{"compound": "Se8Sn3Ti", "space_group": "P2/m", "system": "+3.6% uniaxial strain along [100]", "method": "r2SCAN+D3(BJ)", "lowest optical phonon at the zone centre (negative if imaginary) [cm⁻¹]": -83.99}
{"compound": "O5Ta2", "space_group": "C2/m", "system": "at 6 GPa", "method": "r2SCAN", "lowest optical phonon at the zone centre (negative if imaginary) [cm⁻¹]": -126.2, "mean electronic relative permittivity": 4.909, "long-wavelength refractive index (mean over directions)": 2.216, "expt.": "O5Ta2 (phase not stated) at ambient pressure: electronic permittivity 4.8, refractive index 2.24 (single crystal, at 514.5 nm)"}
{"compound": "Sc2Te", "space_group": "P63mc", "method": "HSE06", "lowest optical phonon at the zone centre (negative if imaginary) [cm⁻¹]": 50.48}
{"compound": "Cd5Mg2STe6", "space_group": "R3m", "method": "PET-OMat-S (machine-learned potential)", "lowest optical phonon at the zone centre (negative if imaginary) [cm⁻¹]": 16.38}
{"compound": "AgGeNO", "space_group": "Pmmn", "method": "HSE06", "remark": "doubtful: it relaxed to a cell whose proportions differ from the given one's by over 8%", "lowest optical phonon at the zone centre (negative if imaginary) [cm⁻¹]": 22.27}
{"compound": "AlB4N5", "space_group": "R3m", "system": "-1% biaxial strain in the (0001) plane", "method": "r2SCAN", "lowest optical phonon at the zone centre (negative if imaginary) [cm⁻¹]": 182.6, "mean lattice thermal conductivity at 300 K [W/(m K)]": 225.3, "lattice thermal conductivity across the c axis at 300 K [W/(m K)]": 294.2, "mean lattice thermal conductivity at 300 K with a single isotope of each element [W/(m K)]": 278.5}
{"compound": "Cu2NbNi", "space_group": "P4mm", "system": "on the lattice of MoNiCu2", "method": "HSE06", "lowest optical phonon at the zone centre (negative if imaginary) [cm⁻¹]": 133.2}
{"compound": "KGaGe", "space_group": "P63/mmc", "method": "PBEsol", "lowest optical phonon at the zone centre (negative if imaginary) [cm⁻¹]": 40.67}
{"compound": "SbN2F5", "space_group": "Immm", "method": "rVV10", "lowest optical phonon at the zone centre (negative if imaginary) [cm⁻¹]": 44.56}
{"compound": "Cd2Hg3SSe4", "space_group": "R3m", "method": "PBEsol", "lowest optical phonon at the zone centre (negative if imaginary) [cm⁻¹]": 17.89}
{"compound": "CdSSe2TeZn3", "space_group": "Cm", "method": "r2SCAN", "lowest optical phonon at the zone centre (negative if imaginary) [cm⁻¹]": 54.82}
{"compound": "C4Ca3Fe4La", "space_group": "I4mm", "method": "SevenNet-0 (machine-learned potential)", "lowest optical phonon at the zone centre (negative if imaginary) [cm⁻¹]": 63.57}
{"compound": "NiScSi", "space_group": "P-62m", "method": "PBEsol", "lowest optical phonon at the zone centre (negative if imaginary) [cm⁻¹]": 178.0, "resistivity from phonons at 300 K (in the basal plane) [μΩ cm]": 31.07, "resistivity from phonons at 300 K (along c) [μΩ cm]": 19.08, "electron-phonon coupling constant λ": 0.233, "electrons' mean free path at 300 K [nm]": 8.954}
{"compound": "B3InP2Sb2", "space_group": "Cmm2", "method": "PBEsol", "lowest optical phonon at the zone centre (negative if imaginary) [cm⁻¹]": -164.2}
{"compound": "BeSe3Te2Zn4", "space_group": "Imm2", "method": "r2SCAN", "lowest optical phonon at the zone centre (negative if imaginary) [cm⁻¹]": 48.68, "mean lattice thermal conductivity at 300 K [W/(m K)]": 10.74, "mean lattice thermal conductivity at 300 K with a single isotope of each element [W/(m K)]": 11.22}
{"compound": "GaO4V", "space_group": "I41/amd", "system": "at 6 GPa", "method": "PBEsol", "lowest optical phonon at the zone centre (negative if imaginary) [cm⁻¹]": -111.2, "mean electronic relative permittivity": 5.108, "long-wavelength refractive index (mean over directions)": 2.260}